Computed values

ordered Ge<sub>0.625</sub>Si<sub>0.375</sub> in Cm, uniaxial strain ε = -1% along [010] by SevenNet-0 (machine-learned potential) => strain energy per atom 0.528 meV per atom, uniaxial stress (tension positive) -0.750 GPa
Co2 Cu1 Ni2 in R3m, biaxially strained by +1.5% in the (0001) plane by PET-OMat-S (machine-learned potential) => strain energy per atom 5.869 meV per atom, average in-plane stress (tensile positive) 5.524 GPa
In2 N1 P1 in R3m, biaxially strained by +1% in the (0001) plane by WC => strain energy per atom 1.975 meV per atom, average in-plane stress (tensile positive) 1.507 GPa
O2 Si1 in Ima2, strained +4.5% in shear between [001] and [100] by PET-OMAD-S (machine-learned potential) => strain energy per atom 2.154 meV per atom, shear stress component 0.821 GPa